DFT results

Task: estimate the r²SCAN result for YAgSn (#186).
Answer: magnetization M 0.0 μB per atom

Task: estimate the r²SCAN+U result for Ca$_3$Fe$_2$Zr$_2$SiO$_{12}$ (#142).
Answer: ρ 4.19 g/cc and energy above the convex hull of competing phases -9 meV/atom

Q: What does DD-RSH-CAM, as a correction to r²SCAN+rVV10 give for the RbSnF$_3$(0001) surface (#148) (remark: about 0.8 eV less on a face of like energy)?
A: The EA (DD-RSH-CAM) is -0.07 eV and the ionisation energy of the most stable surface (DD-RSH-CAM) is 6.86 eV.

Q: What does r²SCAN (on a learned potential's structures, which DFT didn't relax again where its forces were small, with any size correction from that potential's own relaxations) give for ZrGe$_2$O$_6$ (#162)?
A: The E$_m$ (H_i, lowest-barrier path) is 1.401 eV.

Q: What does r²SCAN give for Hg$_2$SnSiP$_4$ (#82)?
A: The V/N is 23 Å³/atom.

Task: estimate the r²SCAN result for Ba$_4$O$_3$ (#221).
Answer: magnetization M 0.0 μB per atom

Q: What does r²SCAN give for Y$_5$ThN$_4$ (#12)?
A: The elongation of the crystal's equilibrium form is 1.03, the equilibrium morphology flatness is 1.049, the percentage area of the main crystallographic form in the equilibrium habit is 61 %, the weighted surface energy of the Wulff shape is 1.06 J/m^2, the formation energy of a 5-nanometer particle is -1.272 eV atom⁻¹ and the equilibrium crystal shape (ECS) sphericity Ψ is 0.83.

Q: What does r²SCAN give for a neutral Fe vacancy in Fe3Ni4Ga (I4/mmm) (Fe-rich)?
A: The defect formation energy is 0.8 eV.

Q: What does r²SCAN+rVV10 give for KNa$_2$GdI$_6$ (#5) (remark: the magnetic order is undecided)?
A: The largest site-resolved magnetic moment is 7.01 μB, the saturation magnetization is 0.19 T and the energetic preference for ferromagnetism over the lowest-lying alternative ordering is 0.0 meV per magnetic atom.

Q: What does vdW-DF-cx give for Bi3AsTe6 (R3m)?
A: The magnetization M is 0.0 μB per atom.

Q: What does r²SCAN give for Ni$_2$PdP (#63)?
A: The V/N is 12 Å³/atom.

Q: What does r²SCAN give for Zr$_2$Cr$_4$Si$_5$ (#72)?
A: The bulk modulus B is 125 GPa.

Q: What does HSEsol give for Al$_{35}$MoN$_{36}$ (#8) (remark: the magnetic order is undecided)?
A: The magnetization M is 0.0 μB per atom.

Q: What does r²SCAN give for Ta$_2$WRe (#225)?
A: The shear modulus of elasticity is 126 GPa and the elastic modulus (E) is 328 GPa.

Task: estimate the r²SCAN result for the SrPdCd$_4$(100) surface (#63).
Answer: surface energy σ 0.7 J/m^2

Task: estimate the r²SCAN result for the (100) surface of La12Y11GaO24(O2)12 (Cm).
Answer: surface energy σ 0.9 J/m^2

Task: estimate the r²SCAN result for AgAlCr$_4$Se$_8$ (#216).
Answer: formation energy from the elements -0.8 eV atom⁻¹

Task: estimate the r²SCANh result for rock-salt HfN (Fm-3m).
Answer: calculated E$_{gap}$ 0.0 eV
Measurements on it find a band gap of 0 eV (a metal, no gap).

Task: estimate the r²SCAN+rVV10 result for silver antimony telluride (#166).
Answer: shear modulus of elasticity 21 GPa and elastic modulus (E) 56 GPa

Task: estimate the HSE06 result for CuCd$_2$GaTe$_4$ (#121).
Answer: calculated direct gap E$_g$^dir 1.32 eV, calculated fundamental gap including spin–orbit effects 1.05 eV, ρ 5.74 g/cc and energy above the convex hull of competing phases 21 meV/atom

Task: estimate the r²SCAN+rVV10 result for AgAlSeS (#24).
Answer: formation energy from the elements -0.8 eV atom⁻¹

Task: estimate the r²SCAN, initial state alone result for ScPdIn$_2$ (#139) (element: Pd).
Answer: mean initial-state Pd 3d5/2 core-level binding energy 335.71 eV and largest initial-state Pd 3d5/2 core-level shift between any two sites 0.00 eV

Q: What does RPBE give for MgSc$_6$S$_8$ (#2)?
A: The RPBE E$_{ad}$(CO) is -0.52 eV.

Task: estimate the r²SCAN result for palladium silicide (#225).
Answer: ρ 8.71 g/cc, energy above the convex hull of competing phases 64 meV/atom, cohesion energy 4.91 eV atom⁻¹ and DOS at the Fermi level 0.61 per eV per atom
In the lab, Pd2Si (hexagonal, large cell, P-62m) shows a density of 9.46 g/cm³.

Task: estimate the r²SCAN, against HSE06's band edges result for a Cr-for-Bi substitution in Bi$_4$V$_2$O$_{11}$ (#14).
Answer: donor level below the CBM 1.49 eV, acceptor charge transition level referenced to the VBM 2.78 eV and deepest defect level measured from the nearest band edge 1.61 eV

Q: What does r²SCAN give for Ag$_2$CdGeS$_4$ (#33)?
A: The ρ is 4.76 g/cc, the energy above the convex hull of competing phases is -14 meV/atom and the cohesion energy is 3.26 eV atom⁻¹.
Experiment gives Ag2CdGeS4 (Pna21) a density of 4.827 g/cm³ (orthorhombic, Pna2_1, X-ray density).

Task: estimate the r²SCAN result for KCu$_2$AsS$_3$ (#2).
Answer: V/N 21 Å³/atom

Task: estimate the r²SCAN result for PtAs (#164).
Answer: V/N 19 Å³/atom

Task: estimate the r²SCAN result for CdZn$_4$Se$_4$S (#44).
Answer: ρ 5.17 g/cc, energy above the convex hull of competing phases 13 meV/atom and cohesion energy 2.85 eV atom⁻¹

Q: What does r²SCAN give for Ru$_4$AlGe$_3$ (#146)?
A: The bulk modulus B is 201 GPa.

Q: What does r²SCAN+rVV10 give for the (110) surface of NaInCl4 (Pbcn)?
A: The ionization potential is 7.8 eV.

Task: estimate the r²SCAN result for the Y$_4$Ge$_3$(211) surface (#220) (remark: on the first side of (211), O next to Y, H to Ge and Y).
Answer: E$_a$(H$_2$O* dissociation, r2SCAN) 0.14 eV, adsorption energy ΔE$_{ads}$ of H$_2$O dissociated into neighboring fragments, calculated with r2SCAN -2.39 eV and r2SCAN transition-state energy for H$_2$O dissociation -1.029 eV